formula & space group & method & bulk modulus [GPa] \\
\hline
BaGa$_4$O$_7$ & P6$_3$/m & DFT-HSE06 & 149 \\